Simulation summary

DFT-r2SCAN run on low-density a-InGaZnO4 model with ρ = 5.24 g·cm⁻³, Ga atom (bonded to 4 O at 1.82 to 1.88 Å), no defects, quench #4 (remark: such values missed their lab check; a learned potential made the glass) finished: ⁷¹Ga C_Q = 14.6 MHz, quadrupolar asymmetry parameter ηQ = 0.68
r2SCAN+rVV10 run on α-cristobalite SiO2(101) slab terminated with F at an areal density of 4.9 nm⁻², etch step (*O)SiF3 + FNO(g) → *ONO + SiF4(g) (FNO breaking the last Si-O back bond; once the site has reacted with 2 HF), computational cell spanning 1.63 nm² in the surface plane finished: ΔE_ZPE, adsorbed reactant to TS = 0.01 eV, ZPE(TS) − ZPE(separated reactants) = 0.04 eV, zero-point vibrational energy (ZPVE) correction to the pre-reaction adsorption energy = 0.03 eV, zero-point energy correction to the reaction energy from separated reactants to separated products = 0.00 eV
optB88-vdW//rev-vdW-DF2 run on Ni(acac)2 adsorbed on Al/Ni-terminated NiAl(110) precovered with 7.3 CH3 per nm², 1.64 nm² cell, acac: acetylacetonate (remark: the same calculation in rev-vdW-DF2 missed its lab check on clean surfaces; it binds differently on the clean surface) finished: weakening of adsorption relative to the clean surface (positive if weaker) = 0.90 eV
scalar-relativistic r2SCAN run on P + Cs system (two neutral atoms in free space), lowest electronic state found, relative to the separated-atom limit (remark: not checked against measurements) finished: two-body interaction energy at 0.6 Å separation = 888.4 eV, two-body interaction energy at 0.7 Å separation = 538.7 eV, two-body interaction energy at 0.8 Å separation = 342.6 eV, two-body interaction energy at 0.9 Å separation = 230.5 eV, two-body interaction energy at 1 Å separation = 161.2 eV, two-body interaction energy at 1.1 Å separation = 111.9 eV
ωB97X-D3(BJ) run on gas-phase abstraction Pt(MeCp)(CH3)3 + H → Pt(MeCp)(CH2)(CH3)2 + H2 finished: Hirshfeld partial charge on the Pt atom of the first product = 0.49 e, new H-H bond length (product 2) = 0.76 Å, Mayer bond order of the newly formed hydrogen–hydrogen bond in the second product = 1.00
ωB97M-V//ωB97X-D3(BJ) run on entrance-channel complex for gas-phase formation of Ir(SiH2Cl)(CO)3 from IrCl(CO)3 and SiH2 by insertion, spin singlet (remark: not checked against measurements) finished: relative enthalpy ΔH at 298 K (isolated reactants taken as zero) = -156.8 kJ/mol
HSE06-D3(BJ)//r2SCAN+rVV10 with a ωB97M-V cluster correction run on Ge(100)-(2×1), with one H on each dimer atom, etch step (*Ge)GeF3 + HF(g) + H2O(g) → *GeH + GeF4(g) + H2O(g) (HF breaking the last Ge-Ge back bond, with H2O as the proton's relay; once the site has reacted with 2 HF), 1.28 nm² cell (remark: r2SCAN+rVV10 missed its lab check on barriers) finished: reaction barrier measured from the adsorbed initial state = 2.56 eV, TS energy relative to isolated reactants = 1.66 eV
optB88-vdW//rev-vdW-DF2 run on dissociation step *CH3C → *CH3 + *C on the Si-terminated (110) facet of Mo3Si (remark: the same calculation in rev-vdW-DF2 missed its lab check) finished: transition-state energy relative to the adsorbed reactant = 1.79 eV